Computed values

Rb2SnO2S [Cmcm], (110) surface, atoms: as cut, against: Si by band alignment (HSE06, as a correction to r²SCAN+rVV10) -> CBO with respect to Si (HSE06) 4.28 eV, HSE06 hole injection barrier from silicon -1.94 eV, lower of the electron and hole barrier heights from silicon calculated with HSE06 -1.94 eV